* 2H-aluminum nitride, +1.5% uniaxial strain along [11-20]: DFT-PBEsol computed band gap 3.97 eV; vs experiment: unstrained AlN (wurtzite, P63mc): band gap = 6.0 eV (300 K)